First-principles data

r2SCAN + spin-orbit coupling predicts that Ba6Rh2AsBr3 in C2/m, monoclinic has a valence spin splitting of 0.00 meV, a valence spin splitting coefficient α of 0.00 eV Å, a conduction spin splitting of 0.00 meV and a conduction spin splitting coefficient α of 0.00 eV Å. r2SCAN + spin-orbit coupling gives Ca2LaBiO6 in R-3, rhombohedral a valence spin splitting of 0.00 meV, a valence spin splitting coefficient α of 0.00 eV Å, a conduction spin splitting of 0.00 meV and a conduction spin splitting coefficient α of 0.00 eV Å. r2SCAN + spin-orbit coupling gives K4SeS in R-3m, rhombohedral a valence spin splitting of 0.00 meV, a valence spin splitting coefficient α of 0.00 eV Å, a conduction spin splitting of 0.00 meV and a conduction spin splitting coefficient α of 0.00 eV Å. r2SCAN + spin-orbit coupling gives RuAsP in Pmn21 a valence spin splitting of 44 meV and a conduction spin splitting of 17 meV. r2SCAN + spin-orbit coupling gives C6H24Br2N4O2 in P21/c, monoclinic a valence spin splitting of 0.00 meV, a valence spin splitting coefficient α of 0.00 eV Å, a conduction spin splitting of 0.00 meV and a conduction spin splitting coefficient α of 0.00 eV Å. r2SCAN + spin-orbit coupling gives SrGaSbO5 in C2/c, monoclinic a valence spin splitting of 0.00 meV, a valence spin splitting coefficient α of 0.00 eV Å, a conduction spin splitting of 0.00 meV and a conduction spin splitting coefficient α of 0.00 eV Å. r2SCAN + spin-orbit coupling gives CsV2O4(IO3)3 in Ima2, orthorhombic a valence spin splitting of 2 meV and a conduction spin splitting of 0.00 meV. r2SCAN + spin-orbit coupling gives Rb6O2BrCl in Cmmm a valence spin splitting of 0.00 meV, a valence spin splitting coefficient α of 0.00 eV Å, a conduction spin splitting of 0.00 meV and a conduction spin splitting coefficient α of 0.00 eV Å. r2SCAN + spin-orbit coupling gives K4OBr2 in I4/mmm, tetragonal a valence spin splitting of 0.00 meV, a valence spin splitting coefficient α of 0.00 eV Å, a conduction spin splitting of 0.00 meV and a conduction spin splitting coefficient α of 0.00 eV Å. r2SCAN + spin-orbit coupling predicts that InNbF6 in R-3m, rhombohedral has a valence spin splitting of 0.00 meV, a valence spin splitting coefficient α of 0.00 eV Å, a conduction split off energy of 0.13 eV, a conduction spin splitting of 0.00 meV and a conduction spin splitting coefficient α of 0.00 eV Å. r2SCAN + spin-orbit coupling predicts that BiMgO3 in P21/c, monoclinic has a valence spin splitting of 0.00 meV, a valence spin splitting coefficient α of 0.00 eV Å, a conduction spin splitting of 0.00 meV and a conduction spin splitting coefficient α of 0.00 eV Å. r2SCAN + spin-orbit coupling predicts that C2H2AgN7O4 in P212121, orthorhombic has a valence spin splitting of 3 meV and a conduction spin splitting of 0.00 meV. r2SCAN + spin-orbit coupling gives CaBiO3 in R3, rhombohedral a valence spin splitting of 25 meV, a conduction spin splitting of 62 meV and a conduction spin splitting coefficient α of 0.19 eV Å. r2SCAN + spin-orbit coupling predicts that Rb3KTl2I6 in C2/m, monoclinic has a valence spin splitting of 0.00 meV, a valence spin splitting coefficient α of 0.00 eV Å, a conduction spin splitting of 0.00 meV and a conduction spin splitting coefficient α of 0.00 eV Å. r2SCAN + spin-orbit coupling predicts that PbGaNbO5 in C2/c, monoclinic has a valence spin splitting of 0.00 meV, a valence spin splitting coefficient α of 0.00 eV Å, a conduction spin splitting of 0.00 meV and a conduction spin splitting coefficient α of 0.00 eV Å. r2SCAN + spin-orbit coupling predicts that CsK2HgCl5 in Immm, orthorhombic has a valence spin splitting of 0.00 meV, a valence spin splitting coefficient α of 0.00 eV Å, a conduction spin splitting of 0.00 meV and a conduction spin splitting coefficient α of 0.00 eV Å. r2SCAN + spin-orbit coupling predicts that CdSeO4·H2O in P21/c, monoclinic has a valence spin splitting of 0.00 meV, a valence spin splitting coefficient α of 0.00 eV Å, a conduction spin splitting of 0.00 meV and a conduction spin splitting coefficient α of 0.00 eV Å. r2SCAN + spin-orbit coupling predicts that Rb2Pb2Ge2O7 in P-3m1 has a valence spin splitting of 0.00 meV, a valence spin splitting coefficient α of 0.00 eV Å, a conduction spin splitting of 0.00 meV and a conduction spin splitting coefficient α of 0.00 eV Å. r2SCAN + spin-orbit coupling predicts that GeIrTe in P21, monoclinic has a valence spin splitting of 260 meV, a conduction spin splitting of 150 meV and a conduction spin splitting coefficient α of 0.93 eV Å. r2SCAN + spin-orbit coupling predicts that K2CeCu2S4 in C2/m, monoclinic has a valence spin splitting of 0.00 meV, a valence spin splitting coefficient α of 0.00 eV Å, a conduction spin splitting of 0.00 meV and a conduction spin splitting coefficient α of 0.00 eV Å. r2SCAN + spin-orbit coupling predicts that SrCaCdP2 in Cmc21, orthorhombic has a valence spin splitting of 8 meV, a valence spin splitting coefficient α of 0.36 eV Å and a conduction spin splitting of 0.00 meV. r2SCAN + spin-orbit coupling predicts that C5H8N4O in P21/c, monoclinic has a valence spin splitting of 0.00 meV, a valence spin splitting coefficient α of 0.00 eV Å, a conduction spin splitting of 0.00 meV and a conduction spin splitting coefficient α of 0.00 eV Å. r2SCAN + spin-orbit coupling gives C4H8N3O3P in P21, monoclinic a valence spin splitting of 0.00 meV and a conduction spin splitting of 0.00 meV. r2SCAN + spin-orbit coupling gives K2LiBe2F7 in P-421m a valence spin splitting of 0.00 meV and a conduction spin splitting of 0.00 meV. r2SCAN + spin-orbit coupling gives C14H20ClN in P21, monoclinic a valence spin splitting of 0.00 meV and a conduction spin splitting of 0.00 meV. r2SCAN + spin-orbit coupling gives bodieite (Bi2(SO4)(TeO3)2) a valence spin splitting of 0.00 meV, a valence spin splitting coefficient α of 0.00 eV Å, a conduction spin splitting of 0.00 meV and a conduction spin splitting coefficient α of 0.00 eV Å. r2SCAN + spin-orbit coupling gives LiBaAgS2 in Cmme, orthorhombic a valence spin splitting of 0.00 meV, a valence spin splitting coefficient α of 0.00 eV Å, a conduction spin splitting of 0.00 meV and a conduction spin splitting coefficient α of 0.00 eV Å. r2SCAN + spin-orbit coupling predicts that Rb3PaS4 in Cmmm, orthorhombic has a valence spin splitting of 0.00 meV, a valence spin splitting coefficient α of 0.00 eV Å, a conduction spin splitting of 0.00 meV and a conduction spin splitting coefficient α of 0.00 eV Å. r2SCAN + spin-orbit coupling gives Rb2MoSe4 in Pnma a valence spin splitting of 0.00 meV, a valence spin splitting coefficient α of 0.00 eV Å, a conduction spin splitting of 0.00 meV and a conduction spin splitting coefficient α of 0.00 eV Å. r2SCAN + spin-orbit coupling gives RaGe6N8 in Imm2 a valence spin splitting of 3 meV, a valence spin splitting coefficient α of 0.06 eV Å and a conduction spin splitting of 9 meV. r2SCAN + spin-orbit coupling predicts that BABF in P-62c, hexagonal has a valence spin splitting of 6 meV and a conduction spin splitting of 0.00 meV. r2SCAN + spin-orbit coupling gives CsHgTe in Immm, orthorhombic a valence spin splitting of 0.00 meV, a valence spin splitting coefficient α of 0.00 eV Å, a conduction spin splitting of 0.00 meV and a conduction spin splitting coefficient α of 0.00 eV Å.